tetragonal AgZn₂AlSe₄ (space group I4̄2m)
functional: r²SCAN+rVV10
magnetic moment: 0.0 μB/atom

orthorhombic Tl₂Cu₂SiS₄ (space group Ccce)
functional: r²SCAN+rVV10
heat of formation: -0.5 eV atom⁻¹

trigonal Rb₃GdV₂O₈ (space group P3̄m1)
functional: r²SCAN
volumetric mass density: 4.31 g/cm^3
energy relative to competing phases: -27 meV/atom
E_coh per atom: 5.51 eV atom⁻¹

Mo5GeB2 (space group I4/mcm)
functional: r²SCAN+rVV10
volumetric mass density: 9.33 g/cm^3
energy relative to competing phases: 28 meV/atom
E_coh per atom: 6.16 eV atom⁻¹
density of states at the Fermi level: 0.60 per eV per atom

cubic ScNi₃H (space group Pm3̄m)
functional: r²SCAN
cell volume per atom: 10 Å^3/atom

Zr in STF-type silica with 0 Ge
functional: our DFT code (PBE-D3)
H₂O binding energy (BE): 86.4 kJ/mol
CH₃CN binding energy (BE): 112 kJ/mol
density (calc.): 1.76 g/cm^3
restricting pore diameter: 4.7 Å

Hf2S (space group P63/mmc), (10-10) surface
functional: r²SCAN
workfunction: 4.0 eV

Th2H(NH2)N2 (space group Cm), (010) surface
functional: r²SCAN+rVV10
remark: perhaps lowered by a distortion
γ_surf: 0.7 J/m^2

Si: silicon with 1 B and 1 F added, and 3 Si removed, in charge state −1, structure a322f1
functional: r²SCAN
energy relative to the starting structure: 0.01 eV

hexagonal TlAs₄O₆I (space group P6/mmm), (0001) surface plane
functional: r²SCAN+rVV10
ionisation potential from a semi-local functional: 6.20 eV
electron affinity (semilocal DFT): 3.16 eV

3-fold coordinated VO in HfO₂ for Δμ(O) = −2 eV
functional: VASP (PBEsol, Makov-Payne)
first-electron thermal trap depth below the CBM: 1.47 eV
relaxation energy for the first trapped electron: 1.08 eV
optical ionization energy of the first trapped electron: 2.56 eV
U parameter of the defect centre: 0.479 eV
E_bind: 0.000 eV

surface with H-Si-O-Si(CH₂)(O)-F dimer units
functional: PBE
steric and strain contribution to the energy: 1.38 eV per dimer
ionization energy: 5.41 eV

orthorhombic Mg₂NiBeSi₂ (space group Pmn2₁), (011) surface plane
functional: PET-MAD
E_ads(H₂, molecular) (MLIP energies and geometries): -0.08 eV

Cu₃Pt/Re(0001) slab strained by +0.8% and held at 90 °C
functional: VASP (RPBE)
lowest swap energy with the first subsurface layer: 0.76 eV
energy change upon adsorption of CO: -1.58 eV
ν(M–CO) of atop CO: 463 1/cm
wavenumber of the C–O stretching vibration of CO adsorbed atop: 2047 1/cm

ThNiCuGe2 (space group P4/nmm)
functional: r²SCAN
volumetric mass density: 9.68 g/cm^3
energy relative to competing phases: -1 meV/atom
E_coh per atom: 5.09 eV atom⁻¹
density of states at the Fermi level: 0.39 per eV per atom

orthorhombic K₃OCl (space group Pnma)
functional: HSE06
calculated VBM–CBM gap: 2.4 eV